First-principles data

HSE06 on r2SCAN+rVV10 geometries run on Y/Al co-doped CaTiO3 perovskite (3 Y replacing Ca and 3 Al replacing Ti per 8 f.u.), one quasi-random cell, stress-free (remark: not checked against measurements; the perovskite cell's tilts and polarity may come from its cation order) finished: ΔE vs. 0.625 CaTiO3 (perovskite) + 0.375 YAlO3 (perovskite) = 54.6 meV per formula unit